Task: estimate the HSE06 result for oxygen vacancy with incorporated fluorine near the interface between amorphous Al₂O₃ and the amorphous InGaZn₄O₇ beneath it (0.2 Å deep in a-Al₂O₃, measured from interface 1) (remark: one site in one model; a nearby site is lower; a lower state of another sort isn't counted; a lower structure may be missing; not checked against measurements).
Answer: binding energy versus interstitial F 7.0 Å into amorphous InGaZn₄O₇, positive if bound, p-type limit with EF at the a-InGaZn₄O₇ VBM 1.44 eV

Q: What does PBEsol ΔSCF on r2SCAN+rVV10 geometries give for a C atom (in C2H7NSi; bonded to 3 H and N; one of 2 alike) of the adsorbed product of the step O-H* + O-SiH(NMe2)2* → (O)2SiH(NMe2)* + HNMe2 (earlier: SiH(NMe2)3 binds at O-H and loses NMe2 as HNMe2) on am-InGaZnO₄ with a surface OH concentration of 6.9 per nm² (adsorbed at an areal density of 0.86/nm²) (remark: its lab check passed, but had no case like this; one small patch, and a learned potential made the glass; the surface is metastable, as it has a lower form; the product may have lower forms)?
A: The C 1s core ionization energy (relative to the vacuum level of the surface with no adsorbate, calibrated using one experimental peak) is 290.38 eV.

Q: What does HSE06 on r2SCAN geometries give for a Ga atom (bonded to 4 O; to 5 O without the defect; 3.80 Å from the defect) at an O vacancy holding one H (charge +1; as H on metal; the missing O was bonded to 1 In and 2 Ga; nearest metals Ga at 1.7 Å, In at 2.2 Å, Ga at 2.8 Å, Ga at 3.0 Å and Ga at 3.3 Å) in amorphous InGaO_x (In/Ga = 1/5) (remark: such values missed their lab check; a learned potential made the glass; includes a lasting rearrangement of the glass)?
A: The ⁷¹Ga C_Q is 20.6 MHz.

Q: What does r2SCAN+rVV10 give for Si2Cl6 adsorbed on bare Cu(100) (coverage 0.99 per nm², intact) (remark: this method missed its lab check; at best metastable, as a reacted form is lower in r2SCAN+rVV10)?
A: The E_ads (negative for stable adsorption) is -0.76 eV.

Task: estimate the HSE06 on r2SCAN geometries result for Ge on Ga's site at the Ga core of the 30° Shockley partial in GaAs [F-43m] (Burgers vector 1/6⟨112⟩, line along ⟨110⟩, glide plane (111), core structure: glide set, with its core atoms paired along the line, one defect per 16.0 Å of line) (remark: the same calculation in r2SCAN missed its lab check in Si; includes the potential of a charged line, which depends on the cell).
Answer: binding energy to the dislocation (positive = attractive) at a Fermi level 0.42 eV above the VBM 0.78 eV and binding energy to the dislocation (positive = attractive) at a Fermi level 1.27 eV above the VBM 0.78 eV

Task: estimate the r2SCAN+rVV10 result for a free-standing slab model of the anatase (I41/amd) TiO₂ (101) surface containing 6 cation layers (2 × 1 lateral supercell, no passivation, Nd_Ti ×2 and V_O ×1 per 39 Å² cell, dopants in the mid-slab layers) (remark: not checked against measurements).
Answer: mean Nd ECoN 6.4, mean Nd–ligand bond length 2.451 Å, average net Bader charge per Nd atom 2.24 e, smallest neodymium–neodymium spacing 3.76 Å, minimum Nd–oxygen vacancy separation 2.24 Å and mean bond-vector change far from the dopant atoms 0.05 Å

Q: What does optB88-vdW//rev-vdW-DF2 give for CH₃CH₂I* dissociation to CH₂CH₂I* + H* on CH₂CHCH₂/Ru(0001) with 2.9 CH₂CHCH₂ species/nm² (1.02 nm² surface supercell) (remark: the same calculation in rev-vdW-DF2 missed its lab check on clean surfaces' barriers; any barrier to entering the layer is left out)?
A: The transition-state energy referenced to the vapour-phase reactant is -0.12 eV.

Task: estimate the HSE06 result for the Ti-on-Mo substitutional defect in unsupported monolayer 2H-MoS₂ subjected to 2% equibiaxial compression (remark: such values missed their lab check).
Answer: (+/0) donor level above the valence band -0.05 eV, (+/0) donor level below the conduction band 2.55 eV, vacuum-referenced (+1/0) charge transition level -6.33 eV, (0/-) acceptor level above the valence band 0.87 eV, (0/-) acceptor level below the conduction band 1.63 eV and vacuum-referenced (0/-1) charge transition level -5.41 eV

Task: estimate the r2SCAN+rVV10 result for anatase TiO₂ co-doped with 1 W on Ti and 2 N on O sites per 16 formula units (fully optimized lattice, most stable atomic arrangement found) (remark: this method missed its lab check; these methods wrongly put other TiO2 phases below rutile).
Answer: energy relative to rutile -4.1 meV per formula unit

Q: What does PBE0-D3(BJ)/SMD//B3LYP-D4 with no outer waters and a literature proton hydration energy give for the aqueous equilibrium [Nb(SO4)(OH)3(H2O)2] + HSO4⁻ + H⁺ ⇌ [NbO(HSO4)(SO4)(H2O)3] + H2O (ligand, in any protonation state: sulfate) (remark: not checked against measurements, and ωB97M-V/SMD's mean absolute error on binding constants is 9.3 log units)?
A: The log K value for the reaction at 25 °C is -2.7.

Task: estimate the r2SCAN with half a core hole result for an O atom (neighbours Zn at 1.82 Å (which has 4 O), Zn at 1.91 Å (4 O), In at 2.14 Å (6 O)) in amorphous indium gallium zinc oxide with an atomic ratio of In:Ga:Zn = 1:1:2 (pristine structure from quench run 8, 1 eV line broadening, absolute energy scale set by the measured peak of ZnO) (remark: such values missed their lab check; a learned potential made the glass).
Answer: E_onset (O K-edge, σ = 0.25 Mb) 531.51 eV, O K-edge XAS centroid (528–548 eV) 538.77 eV, O K-edge NEXAFS peak position (1st of 4) 533.1 eV, E_peak (O K-edge XAS, 2nd of 4 peaks) 536.8 eV, O K-edge XANES peak position (peak 3 of 4) 539.9 eV and energy of the 4th of 4 peaks in the oxygen K-edge X-ray absorption spectrum 546.9 eV

Task: estimate the HSE06-D3(BJ)//r2SCAN+rVV10 result for the reaction Al(OiPr)3* → Al(OiPr)3(g) at the added Al atom (originally bonded to 5 F) on α-AlF₃(011̄2) carrying one AlF₃ adspecies (surface unit cell of 1.92 nm²) (remark: not checked against measurements).
Answer: energy to desorb the etch product 4.59 eV